## SiGe (F-43m) with Pb on 6.25% of the Si sites (1.5×10²¹ cm⁻³), ordered alloy, periodic array of neutral dopants, at the undoped r2SCAN lattice, no spin-orbit coupling
r²SCAN results
remark: not checked against measurements
ΔE_V on doping (host-core aligned): 0.102 eV
unfolded weight at the valence band edge E_v: 92 %
Pb share of the VB edge: 6.6 %
change in CBM energy due to doping, with the host atom cores as reference: 0.001 eV
spectral weight retained by the conduction band edge: 96 %
Pb share of the CB edge: 4.5 %

## SiGe (F-43m) with N replacing 3.7% of the Ge atoms (8.7×10²⁰ cm⁻³), ordered alloy, periodic array of neutral dopants, at the undoped r2SCAN lattice, site symmetry 3m, no spin-orbit coupling
HSE06 on r²SCAN geometries results
remark: not checked against measurements; another form is close in energy, and other methods may prefer it
ΔE_V on doping (host-core aligned): -0.049 eV
unfolded weight at the valence band edge E_v: 85 %
N share of the VB edge: 1.6 %
VB edge exchange splitting (minority spin minus majority spin): -0.008 eV
change in CBM energy due to doping, with the host atom cores as reference: -0.066 eV
spectral weight retained by the conduction band edge: 56 %

## P-substituted 2H-WSe2 (P63/mmc, 1.56% of Se replaced, N_P = 5.0×10²⁰ cm⁻³), bulk layered crystal, periodic array of neutral dopants, at the undoped r2SCAN+rVV10 lattice, no spin-orbit coupling
r²SCAN on r²SCAN+rVV10 geometries results
remark: not checked against measurements
ΔE_V on doping (host-core aligned): 0.083 eV
unfolded weight at the valence band edge E_v: 93 %
P share of the VB edge: 3.6 %
change in CBM energy due to doping, with the host atom cores as reference: 0.024 eV
spectral weight retained by the conduction band edge: 99 %
P share of the CB edge: 0.2 %

## GaAs (F-43m) with Sn replacing 3.7% of the Ga atoms (8.1×10²⁰ cm⁻³), periodic array of neutral dopants, at the undoped r2SCAN lattice, no spin-orbit coupling
r²SCAN results
remark: not checked against measurements
ΔE_V on doping (host-core aligned): -0.047 eV
unfolded weight at the valence band edge E_v: 99 %
Sn share of the VB edge: 1.0 %
change in CBM energy due to doping, with the host atom cores as reference: -0.082 eV
spectral weight retained by the conduction band edge: 95 %
Sn share of the CB edge: 4.9 %

## ZnO:B (P63mc, [B] = 2.6×10²¹ cm⁻³, 6.25% of Zn sites), periodic array of neutral dopants, at the undoped r2SCAN lattice, no spin-orbit coupling
TASK on r²SCAN geometries results
remark: not checked against measurements
ΔE_V on doping (host-core aligned): -0.077 eV
unfolded weight at the valence band edge E_v: 71 %
B share of the VB edge: 0.0 %
change in CBM energy due to doping, with the host atom cores as reference: -0.390 eV
spectral weight retained by the conduction band edge: 87 %
B share of the CB edge: 3.1 %

## SnO2 (P42/mnm) with a substitutional cerium concentration of 1.7×10²¹ cm⁻³ (6.25% of the tin positions), periodic array of neutral dopants, at the undoped r2SCAN lattice, no spin-orbit coupling
TASK on r²SCAN geometries results
remark: not checked against measurements
ΔE_V on doping (host-core aligned): -0.021 eV
unfolded weight at the valence band edge E_v: 98 %
Ce share of the VB edge: 0.0 %
change in CBM energy due to doping, with the host atom cores as reference: 0.366 eV
spectral weight retained by the conduction band edge: 86 %
Ce share of the CB edge: 0.5 %

## P-substituted 2H-MoS2 (P63/mmc, 2.08% of S replaced, N_P = 7.7×10²⁰ cm⁻³), bulk layered crystal, periodic array of neutral dopants, at the undoped r2SCAN+rVV10 lattice, no spin-orbit coupling
r²SCAN on r²SCAN+rVV10 geometries results
remark: not checked against measurements
ΔE_V on doping (host-core aligned): 0.097 eV
unfolded weight at the valence band edge E_v: 94 %
P share of the VB edge: 3.7 %
change in CBM energy due to doping, with the host atom cores as reference: 0.023 eV
spectral weight retained by the conduction band edge: 97 %
P share of the CB edge: 0.1 %

## SiC (polytype 3C, space group F-43m, dopant Te, C-site dopant occupancy 3.12%, concentration 1.5×10²¹ cm⁻³), periodic array of neutral dopants, at the undoped r2SCAN lattice, no spin-orbit coupling
LAK on r²SCAN geometries results
remark: not checked against measurements
ΔE_V on doping (host-core aligned): 0.074 eV
unfolded weight at the valence band edge E_v: 86 %
Te share of the VB edge: 12 %
change in CBM energy due to doping, with the host atom cores as reference: -0.299 eV
spectral weight retained by the conduction band edge: 97 %
Te share of the CB edge: 4.4 %